When Cs2NiPO5H (Cc) is calculated with r2SCAN+U, the mass density is 4.13 g/cm^3 and the energy relative to competing phases is 53 meV/atom.
We ran r2SCAN+U+rVV10 on Fe3(HPO4)2(OH)5·2H2O (P1) and found that its mass density is 3.01 g/cm^3 and its energy relative to competing phases is 32 meV/atom.
When TiScLiO4 (Imma) is calculated with DFT (r2SCAN), the mass density is 3.44 g/cm^3 and the E_coh is 6.37 eV atom⁻¹.
When PdSe2Cl6 (C2/c) is calculated with r2SCAN+rVV10, the mass density is 3.35 g/cm^3, the energy relative to competing phases is 9 meV/atom and the E_coh is 2.50 eV atom⁻¹.
We ran r2SCAN+rVV10 on Ga2BaTe4 (I422) and found that its mass density is 5.37 g/cm^3, its energy relative to competing phases is 7 meV/atom and its E_coh is 3.54 eV atom⁻¹.
As measured, LaNbO4 (monoclinic, C2/c) has a density of 5.906 g/cm³ (powder, X-ray density, XRD unit cell). When lanthanum orthoniobate (I41/amd) is calculated with r2SCAN+rVV10, the mass density is 5.00 g/cm^3, the energy relative to competing phases is 101 meV/atom and the E_coh is 7.10 eV atom⁻¹.
When Ni4BaS4 (Cmmm) is calculated with DFT (r2SCAN), the mass density is 4.71 g/cm^3, the E_coh is 4.44 eV atom⁻¹ and the DOS(EF) is 0.626 per eV per atom.
We ran r2SCAN+rVV10 on Ag17Te2 (P-1) (ISPIN = 1) and found that its mass density is 9.49 g/cm^3, its E_coh is 3.10 eV atom⁻¹ and its DOS(EF) is 0.204 per eV per atom.